Computed values

| Formula | Symmetry | Theory | Remark | Mean distance from Mn to its 15 nearest neighbours [Å] |
|---|---|---|---|---|
| Co<sub>4</sub>Mn<sub>3</sub>NiB<sub>4</sub> | Amm2 | r²SCAN | doubtful | 2.490 |